Relaxed structures from a DFT study of a free-standing (211) film of 5 cation layers cut from antipolar orthorhombic (Pbca) HfO2; indexed on a 10.0 × 5.2 × 5.0 Å cell, with 8 H2O taken up on each face per 89 Å² cell

They can include metastable forms, forms that only their symmetry keeps from distorting, and reference structures, such as a clean host or a free molecule. Many lattices were held, and may come from another functional. Learned potentials proposed many of the starting structures, and made any amorphous part.

A film (32 H, 40 Hf and 96 O atoms), relaxed in r2SCAN+rVV10:
168
Lattice="7.2538 0 0 0.2457 12.3323 0 0 0 31.5" pbc="T T F"
H 3.709 1.349 7.007
O 4.667 1.206 7.098
H 0.751 11.691 7.055
H 4.748 0.234 7.23
H 5.827 6.033 7.311
H 5.986 10.565 7.404
O 1.652 11.565 7.374
H 1.747 0.199 7.472
H 2.178 4.096 7.538
O 5.077 5.44 7.452
H 4.282 6.017 7.535
H 6.222 2.342 7.575
H 1.02 7.128 7.577
O 1.404 4.648 7.734
H 1.283 2.108 7.79
H 0.617 4.018 7.756
O 0.649 7.987 7.822
O 5.151 10.828 7.805
O 2.096 1.602 7.949
H 1.425 8.604 7.967
H 4.443 3.128 8.117
H 5.13 9.058 8.125
O 6.773 2.854 8.19
H 3.151 9.916 8.157
O 5.123 8.212 8.618
O 2.541 9.47 8.77
O 3.964 3.448 8.895
O 3.252 6.243 9.017
O 6.888 0.117 9.163
O 6.957 5.896 9.3
O 3.444 12.04 9.438
O 7.081 9.95 9.591
Hf 5.028 5.126 9.736
Hf 1.485 11.263 9.683
Hf 5.399 11.407 9.832
Hf 3.048 1.748 9.86
Hf 1.623 5.252 9.932
Hf 6.859 7.956 9.868
Hf 6.981 1.97 10.08
O 1.416 3.225 10.11
Hf 3.518 8.072 10.071
O 5.004 1.188 10.404
O 1.575 7.432 10.505
O 1.392 0.786 10.77
O 5.207 6.971 10.785
O 4.378 9.847 10.818
O 5.971 3.758 10.871
O 3.349 4.926 11.129
O 1.655 10.431 11.541
O 6.191 11.616 11.829
O 0.668 5.469 11.861
O 6.979 8.363 11.929
O 3.342 2.245 11.963
O 3.389 7.971 12.2
O 6.955 1.894 12.257
Hf 4.992 1.021 12.632
O 3.518 12.149 12.595
Hf 1.459 7.221 12.693
Hf 3.384 10.131 12.719
Hf 6.841 3.987 12.774
Hf 1.635 1.185 12.867
Hf 5.344 7.369 12.916
Hf 7.254 10.29 12.943
Hf 3.478 4.124 12.98
O 5.204 5.349 13.077
O 1.514 3.274 13.372
O 5.335 9.498 13.459
O 5.123 2.906 13.65
O 1.725 9.128 13.693
O 2.506 5.878 13.809
O 0.832 12.027 13.774
O 7.075 7.069 14.068
O 5.161 0.231 14.507
O 2.471 1.42 14.777
O 4.379 7.6 14.8
O 3.498 10.51 14.845
O 7.105 4.389 14.899
O 7.14 10.131 15.109
O 3.46 4.021 15.196
O 7.035 1.946 15.5
Hf 1.497 3.17 15.566
Hf 5.212 9.363 15.61
Hf 3.337 6.109 15.729
Hf 7.12 12.252 15.698
Hf 5.389 3.318 15.769
Hf 1.852 9.507 15.8
Hf 3.514 0.064 15.889
Hf 7.228 6.257 15.932
O 1.691 7.481 15.998
O 5.266 5.406 16.303
O 1.831 11.629 16.39
O 1.621 5.038 16.6
O 4.347 1.827 16.699
O 6.254 8.007 16.722
O 5.474 11.25 16.654
O 3.564 9.197 16.992
O 1.651 2.359 17.431
O 6.22 3.549 17.69
O 0.886 9.732 17.724
O 7.001 0.299 17.805
O 3.602 6.521 17.848
O 3.636 12.262 18.039
O 7.212 6.153 18.127
O 3.522 4.079 18.422
Hf 5.248 5.304 18.519
Hf 3.382 2.059 18.582
Hf 7.091 8.242 18.631
Hf 1.717 11.469 18.555
Hf 1.885 5.441 18.725
Hf 7.267 2.206 18.805
Hf 5.587 11.629 18.779
Hf 3.733 8.407 18.866
O 5.453 9.611 18.903
O 1.77 7.533 19.241
O 5.337 1.457 19.298
O 5.384 7.183 19.536
O 1.747 1.065 19.569
O 0.804 3.957 19.637
O 2.78 10.143 19.67
O 7.316 11.329 19.958
O 5.376 4.503 20.369
O 2.754 5.67 20.629
O 3.519 2.457 20.714
O 7.333 8.641 20.728
O 4.593 11.912 20.681
O 7.151 1.994 20.994
O 3.721 8.239 21.095
Hf 5.208 1.355 21.427
O 7.31 6.202 21.389
Hf 1.744 7.457 21.419
Hf 1.867 1.471 21.63
Hf 7.103 4.175 21.566
Hf 5.678 7.679 21.639
Hf 3.572 10.352 21.666
Hf 3.698 4.302 21.763
Hf 0.232 10.496 21.816
O 1.89 11.809 21.907
O 5.527 9.719 22.061
O 1.768 3.531 22.198
O 1.837 9.31 22.336
O 5.474 3.184 22.481
O 4.76 5.98 22.604
O 6.431 12.289 22.728
O 3.603 1.216 22.88
O 1.951 6.574 23.309
H 5.821 11.844 23.342
H 3.596 0.369 23.374
H 4.281 6.3 23.382
H 0.048 0.822 23.531
O 6.629 7.825 23.55
O 0.825 1.438 23.677
H 0.854 5.409 23.743
H 0.188 7.319 23.708
O 3.82 10.932 23.693
O 7.32 4.779 23.764
H 0.453 2.297 23.922
H 2.502 7.086 23.925
H 4.443 3.408 23.964
O 3.649 3.985 24.046
H 6.547 5.331 23.959
H 6.977 9.228 24.026
O 7.317 10.194 24.125
H 2.984 11.194 24.094
H 2.898 3.392 24.187
H 3.977 9.194 24.269
O 4.057 8.222 24.402
H 0.963 10.068 24.446
H 5.015 8.078 24.493

A film (32 H, 40 Hf and 96 O atoms), relaxed in r2SCAN+rVV10:
168
Lattice="7.2538 0 0 0.2457 12.3323 0 0 0 31.5" pbc="T T F"
H 3.717 1.352 7.008
O 4.675 1.208 7.098
H 0.757 11.695 7.058
H 4.755 0.236 7.23
H 5.83 6.04 7.314
H 5.992 10.566 7.405
O 1.658 11.567 7.375
H 1.754 0.2 7.473
H 2.184 4.098 7.538
O 5.082 5.444 7.454
H 4.285 6.018 7.542
H 6.229 2.343 7.576
H 1.026 7.13 7.577
O 1.411 4.65 7.735
H 1.291 2.11 7.791
H 0.624 4.021 7.757
O 0.655 7.99 7.823
O 5.158 10.83 7.807
O 2.104 1.604 7.949
H 1.432 8.606 7.968
H 4.451 3.132 8.117
H 5.138 9.06 8.126
O 6.781 2.855 8.191
H 3.16 9.918 8.158
O 5.13 8.213 8.62
O 2.549 9.472 8.771
O 3.972 3.45 8.897
O 3.259 6.245 9.019
O 6.896 0.119 9.164
O 6.965 5.898 9.302
O 3.451 12.042 9.439
O 7.088 9.952 9.592
Hf 5.036 5.128 9.738
Hf 1.493 11.265 9.684
Hf 5.406 11.409 9.834
Hf 3.055 1.75 9.86
Hf 1.63 5.254 9.933
Hf 6.866 7.958 9.87
Hf 6.988 1.972 10.081
O 1.423 3.227 10.111
Hf 3.526 8.074 10.073
O 5.012 1.19 10.404
O 1.583 7.434 10.506
O 1.4 0.788 10.771
O 5.214 6.973 10.786
O 4.385 9.849 10.819
O 5.978 3.76 10.872
O 3.357 4.928 11.131
O 1.663 10.432 11.542
O 6.198 11.619 11.83
O 0.675 5.472 11.862
O 6.987 8.365 11.931
O 3.349 2.247 11.963
O 3.396 7.973 12.201
O 6.963 1.897 12.259
Hf 4.999 1.023 12.633
O 3.526 12.151 12.596
Hf 1.466 7.223 12.695
Hf 3.392 10.133 12.72
Hf 6.848 3.989 12.776
Hf 1.642 1.188 12.868
Hf 5.351 7.371 12.918
Hf 7.262 10.293 12.945
Hf 3.485 4.126 12.981
O 5.211 5.351 13.079
O 1.522 3.277 13.372
O 5.343 9.5 13.46
O 5.13 2.908 13.652
O 1.732 9.13 13.695
O 2.513 5.88 13.811
O 0.84 12.03 13.776
O 7.082 7.071 14.069
O 5.169 0.233 14.508
O 2.478 1.423 14.778
O 4.386 7.602 14.801
O 3.505 10.513 14.846
O 7.112 4.392 14.9
O 7.148 10.133 15.11
O 3.467 4.024 15.197
O 7.042 1.949 15.501
Hf 1.505 3.173 15.567
Hf 5.219 9.366 15.611
Hf 3.344 6.111 15.731
Hf 7.128 12.255 15.699
Hf 5.396 3.321 15.771
Hf 1.859 9.51 15.801
Hf 3.522 0.067 15.89
Hf 7.236 6.26 15.933
O 1.698 7.484 16
O 5.273 5.409 16.304
O 1.839 11.632 16.391
O 1.628 5.04 16.601
O 4.354 1.83 16.7
O 6.262 8.01 16.723
O 5.482 11.253 16.655
O 3.572 9.2 16.993
O 1.658 2.362 17.432
O 6.227 3.552 17.691
O 0.893 9.735 17.725
O 7.008 0.302 17.806
O 3.609 6.524 17.85
O 3.643 12.265 18.04
O 7.219 6.156 18.128
O 3.529 4.082 18.423
Hf 5.255 5.306 18.52
Hf 3.389 2.062 18.584
Hf 7.098 8.245 18.632
Hf 1.724 11.472 18.556
Hf 1.892 5.444 18.726
Hf 7.274 2.209 18.806
Hf 5.594 11.632 18.78
Hf 3.741 8.41 18.867
O 5.46 9.615 18.905
O 1.778 7.536 19.243
O 5.344 1.46 19.3
O 5.391 7.186 19.536
O 1.754 1.068 19.57
O 0.812 3.96 19.639
O 2.788 10.146 19.671
O 7.323 11.333 19.959
O 5.383 4.506 20.37
O 2.761 5.673 20.63
O 3.526 2.46 20.715
O 7.34 8.644 20.729
O 4.6 11.916 20.682
O 7.158 1.997 20.995
O 3.729 8.242 21.096
Hf 5.215 1.358 21.429
O 7.317 6.205 21.39
Hf 1.752 7.46 21.42
Hf 1.874 1.474 21.632
Hf 7.11 4.178 21.568
Hf 5.685 7.682 21.64
Hf 3.58 10.355 21.667
Hf 3.705 4.305 21.764
Hf 0.24 10.499 21.817
O 1.898 11.813 21.909
O 5.535 9.722 22.062
O 1.775 3.533 22.2
O 1.845 9.313 22.337
O 5.481 3.187 22.482
O 4.768 5.983 22.605
O 6.438 12.292 22.729
O 3.61 1.219 22.882
O 1.959 6.576 23.31
H 5.828 11.846 23.343
H 3.603 0.372 23.375
H 4.288 6.303 23.383
H 0.056 0.824 23.535
O 6.637 7.828 23.551
O 0.832 1.441 23.682
H 0.86 5.412 23.744
H 0.195 7.321 23.71
O 3.828 10.934 23.694
O 7.327 4.783 23.765
H 0.46 2.3 23.926
H 2.51 7.088 23.926
H 4.448 3.411 23.966
O 3.654 3.989 24.047
H 6.553 5.334 23.96
H 6.986 9.232 24.027
O 7.327 10.198 24.126
H 2.992 11.197 24.095
H 2.902 3.398 24.187
H 3.986 9.195 24.27
O 4.066 8.224 24.402
H 0.974 10.07 24.444
H 5.024 8.08 24.492

A film (32 H, 40 Hf and 96 O atoms), relaxed in r2SCAN+rVV10:
168
Lattice="7.2538 0 0 0.2457 12.3323 0 0 0 32.3" pbc="T T F"
O 7.089 10.416 6.985
H 7.285 9.483 7.135
H 6.313 10.584 7.584
H 1.075 11.194 7.68
H 1.766 0.131 8.223
H 5.812 6.05 8.152
H 4.323 11.2 8.234
O 1.859 11.469 8.243
H 6.467 2.241 8.295
O 5.067 5.447 8.281
H 2.202 4.099 8.389
H 4.268 6.017 8.37
H 1.012 7.092 8.414
H 1.393 2.161 8.599
H 0.634 4.018 8.582
O 1.417 4.645 8.563
O 0.656 7.967 8.626
O 5.055 10.732 8.655
O 2.123 1.572 8.817
H 1.448 8.557 8.837
H 5.135 9.041 8.937
O 6.717 2.856 8.993
H 4.516 3.179 8.955
H 3.119 9.841 9.018
O 5.124 8.198 9.447
O 2.504 9.408 9.633
O 3.973 3.441 9.711
O 3.243 6.236 9.849
O 6.879 0.12 9.95
O 6.953 5.895 10.121
O 3.452 12.051 10.309
O 7.059 9.954 10.408
Hf 1.477 11.273 10.47
Hf 5.02 5.128 10.568
Hf 5.402 11.399 10.647
Hf 3.034 1.752 10.697
Hf 6.851 7.959 10.695
Hf 1.612 5.254 10.77
Hf 6.981 1.959 10.9
O 1.406 3.228 10.935
Hf 3.52 8.057 10.915
O 5.008 1.195 11.213
O 1.568 7.424 11.339
O 1.371 0.778 11.598
O 5.211 6.962 11.62
O 4.376 9.837 11.644
O 5.978 3.757 11.68
O 3.345 4.919 11.957
O 1.648 10.431 12.351
O 6.177 11.618 12.649
O 0.659 5.468 12.692
O 3.334 2.243 12.796
O 6.972 8.363 12.754
O 3.383 7.963 13.035
O 6.945 1.894 13.075
O 3.508 12.151 13.423
Hf 4.984 1.018 13.453
Hf 1.451 7.221 13.525
Hf 3.373 10.134 13.533
Hf 6.832 3.982 13.598
Hf 1.624 1.183 13.693
Hf 5.34 7.369 13.748
Hf 3.47 4.122 13.812
Hf 7.249 10.292 13.759
O 5.196 5.346 13.902
O 1.504 3.272 14.196
O 5.329 9.498 14.282
O 5.117 2.905 14.474
O 1.716 9.131 14.513
O 2.497 5.874 14.637
O 0.82 12.028 14.597
O 7.068 7.07 14.896
O 5.152 0.233 15.329
O 2.459 1.42 15.603
O 4.372 7.598 15.628
O 7.097 4.39 15.723
O 3.489 10.51 15.667
O 7.133 10.131 15.93
O 3.452 4.019 16.022
O 7.026 1.946 16.324
Hf 1.487 3.17 16.392
Hf 5.204 9.365 16.431
Hf 7.11 12.251 16.522
Hf 5.382 3.317 16.594
Hf 3.328 6.109 16.556
Hf 1.844 9.508 16.622
Hf 3.505 0.063 16.712
Hf 7.221 6.256 16.76
O 1.683 7.482 16.821
O 5.258 5.406 17.127
O 1.822 11.629 17.212
O 1.613 5.038 17.426
O 4.339 1.827 17.523
O 6.247 8.008 17.546
O 5.465 11.25 17.477
O 3.556 9.199 17.816
O 1.642 2.359 18.255
O 6.212 3.55 18.513
O 0.878 9.732 18.547
O 6.992 0.299 18.629
O 3.594 6.522 18.673
O 3.627 12.262 18.863
O 7.204 6.154 18.953
O 3.514 4.08 19.245
Hf 5.239 5.304 19.342
Hf 3.373 2.059 19.406
Hf 1.708 11.469 19.378
Hf 7.083 8.243 19.456
Hf 7.258 2.206 19.629
Hf 1.877 5.442 19.551
Hf 5.578 11.63 19.603
Hf 3.724 8.408 19.69
O 5.444 9.612 19.728
O 5.328 1.458 20.122
O 1.762 7.534 20.067
O 1.738 1.065 20.393
O 5.375 7.184 20.359
O 0.796 3.957 20.462
O 2.771 10.144 20.494
O 7.307 11.33 20.782
O 5.368 4.503 21.193
O 3.51 2.458 21.537
O 2.746 5.67 21.454
O 4.584 11.914 21.505
O 7.325 8.642 21.553
O 7.142 1.995 21.817
O 3.712 8.24 21.919
O 7.302 6.202 22.211
Hf 1.736 7.459 22.244
Hf 5.198 1.356 22.25
Hf 7.094 4.176 22.39
Hf 1.858 1.472 22.453
Hf 5.669 7.68 22.461
Hf 3.564 10.353 22.49
Hf 3.69 4.302 22.587
Hf 0.223 10.497 22.64
O 1.881 11.811 22.731
O 5.518 9.721 22.884
O 1.759 3.531 23.023
O 1.829 9.312 23.162
O 5.465 3.185 23.305
O 4.752 5.981 23.427
O 6.421 12.29 23.551
O 3.594 1.217 23.702
O 1.942 6.574 24.135
H 3.587 0.37 24.196
H 4.272 6.302 24.205
H 5.811 11.845 24.165
H 0.039 0.822 24.354
O 6.622 7.827 24.372
O 0.815 1.439 24.501
H 0.18 7.32 24.532
O 3.812 10.934 24.516
O 7.309 4.781 24.586
H 0.842 5.411 24.566
H 0.442 2.298 24.744
H 4.425 3.406 24.795
H 6.535 5.332 24.779
H 2.492 7.086 24.751
O 3.635 3.989 24.87
H 6.969 9.23 24.851
H 2.976 11.196 24.916
H 2.878 3.405 25.009
O 7.308 10.196 24.952
H 3.97 9.195 25.092
O 4.05 8.223 25.223
H 5.008 8.08 25.315
H 0.954 10.07 25.273
